First-principles data

With GGA-PBEsol, we obtain for the Si adatom on Mo/Si-terminated A15 Mo3Si(100) (unreconstructed surface, lowest-energy termination) (remark: the same calculation in r2SCAN missed its lab check on pure metals' adatoms) a migration barrier (along the faster of two perpendicular surface axes) of 0.69 eV, an activation energy of diffusion, formation plus migration (along the faster of two perpendicular surface axes, stoichiometric crystal at 300 °C) of 1.44 eV, a migration barrier (along the slower of two perpendicular surface axes) of 0.69 eV and an activation energy of diffusion, formation plus migration (along the slower of two perpendicular surface axes, stoichiometric crystal at 300 °C) of 1.44 eV.
Calculations on diffusion of the Al self-interstitial in bulk IrAl with RPBE (remark: the same calculation in r2SCAN missed its lab check) yield a migration barrier of 0.50 eV.